formula	symmetry	functional	formation energy [eV/atom]
In₂Ga₄Te₃Se₃	Cm, monoclinic	MACE-MPA-0+D3(BJ) (machine-learned potential)	-0.4